Computed values

* HfO2 [P4_2/nmc, #137], Mg replacing Hf: DD-RSH-CAM displacement of the Mg atom from the lattice site (charge +2) 0.30 Å, displacement of the Mg atom from the lattice site (charge 0) 0.18 Å